Calculations on the W monomer on Ta(110) with a quarter of the first-layer atoms replaced by Si with r²SCAN+rVV10 (remark: the added element's arrangement is assumed) yield a distance to the nearest Ta atom (at the easiest hop's saddle) of 2.43 Å, a height above the clean surface's outermost atom (at the easiest hop's saddle) of 1.79 Å, a Bader charge (at the easiest hop's saddle) of -0.48 e and a magnitude of its Hirshfeld spin moment (at the easiest hop's saddle) of 0.70 μB.